First-principles data

cubic gallium monoarsenide, As self-interstitial, charge -1, atom: As with 2 Ga at 2.34 to 2.38 Å and 1 As at 2.37 Å, part of the defect | HSE06 ΔSCF on r2SCAN geometries (remark: such values missed their lab check; one k-point can split like atoms by about 0.3 eV) | E_B(As 3d) − E_B(As 3d, perfect crystal) -1.22 eV
hexagonal gallium mononitride, complex of N-site As and N-site P, charge +2, atom: As with 4 Ga at 2.31 to 2.52 Å and 1 P at 2.46 Å, part of the defect | HSE06 ΔSCF on r2SCAN geometries (remark: such values missed their lab check) | As 3d core-level binding energy shift relative to substitutional As on the Ga site in charge state +2 -3.01 eV
Al2O3 on In0.5Ga0.5As(001) (As-term.), As atom (bonded to 1 Ga at 2.47 Å, 1 As at 2.49 Å and 1 In at 2.65 Å; 2.3 Å from the defect's centre; 1.0 Å into the In0.5Ga0.5As from the interface) at a regular As-As bond with added H (charge +1; 1.4 Å into the In0.5Ga0.5As from the interface) in a stack | HSE06 ΔSCF (remark: atoms' shifts narrowly missed their lab check; one small model of the interface; the alloy is an ordered stand-in) | As 3d binding energy shift with respect to the same atom without the defect 0.13 eV
HfO2/GaAs(110), As atom (bonded to 3 Ga at 2.42 to 2.49 Å and 2 Hf at 2.85 Å; 1.3 Å into the GaAs from the interface) in a stack | r2SCAN ΔSCF on HSE06 geometries (remark: atoms' shifts narrowly missed their lab check; one small model of the interface) | As 3d core-level shift with respect to the mean binding energy in the GaAs interior -0.12 eV
cubic BAs (F-43m), Ti on B's site, charge +1, atom: As with 4 B at 2.07 to 2.10 Å and 1 Ti at 3.19 Å, 3.2 Å from the defect | HSE06 ΔSCF on r2SCAN geometries (remark: such values missed their lab check) | E_B(As 3d) − E_B(As 3d, perfect crystal) 0.58 eV
zincblende aluminium arsenide (F-43m, no. 216), Al vacancy, charge -3, atom: As with 3 Al at 2.40 to 2.41 Å, 2.2 Å from the defect | r2SCAN ΔSCF (remark: such values missed their lab check; less sure, as charge may have moved towards the hole) | E_B(As 3d) − E_B(As 3d, perfect crystal) -1.76 eV | final-state contribution to the As 3d core-level shift relative to the perfect crystal -0.06 eV
CuAu-type InGaAs2, arsenic–gallium divacancy, In and Ga in alternate (001) planes (the real alloy is mostly random), charge 0, atom: As with 1 Ga at 2.43 Å and 2 In at 2.58 to 2.59 Å, 2.2 Å from the defect | PBEsol ΔSCF on r2SCAN geometries (remark: such values missed their lab check; one k-point can split like atoms by about 0.3 eV) | E_B(As 3d) − E_B(As 3d, perfect crystal) -0.58 eV
pseudomorphic Al0.25Ga0.75As on GaAs(001), As atom (bonded to 4 Ga at 2.45 to 2.46 Å; 9.2 Å into the GaAs from the interface) in a stack | r2SCAN ΔSCF on HSE06 geometries (remark: atoms' shifts narrowly missed their lab check; one small model of the interface; the alloy is an ordered stand-in) | As 3d core-level shift with respect to the mean binding energy in the GaAs interior 0.00 eV
diamond cubic elemental silicon (Fd-3m, no. 227), complex of a substitutional As atom and a substitutional Te atom, charge +1, atom: As with 3 Si at 2.35 to 2.36 Å, part of the defect | HSE06 ΔSCF on r2SCAN geometries (remark: such values missed their lab check; one k-point can split like atoms by about 0.3 eV) | As 3d core-level binding energy shift relative to substitutional As on the Si site in charge state +1 -1.23 eV
alpha-quartz SiO2 (P3221), As on Si's site next to interstitial O, charge -1, atom: As with 5 O at 1.73 to 1.80 Å, part of the defect | r2SCAN ΔSCF (remark: such values missed their lab check) | As 3d core-level binding energy shift relative to substitutional As on the Si site in charge state +1 -3.50 eV | initial-state contribution to the As 3d core-level shift relative to substitutional As on the Si site in charge state +1 -3.37 eV | final-state screening term in ΔE_B(As 3d) relative to As_Si(q = +1) -0.13 eV
w-aluminium nitride, N-site As, charge 0, atom: As with 4 Al at 2.23 to 2.27 Å, part of the defect | HSE06 ΔSCF on r2SCAN geometries (remark: such values missed their lab check) | As 3d core-level binding energy shift relative to substitutional As on the Al site in charge state +2 -6.33 eV
cubic diamond (carbon), complex of a substitutional As atom and a substitutional B atom, charge 0, atom: As with 3 C at 1.77 Å and 1 B at 1.78 Å, part of the defect | PBEsol ΔSCF on r2SCAN geometries (remark: such values missed their lab check) | As 3d core-level binding energy shift relative to substitutional As on the C site in charge state +1 -1.81 eV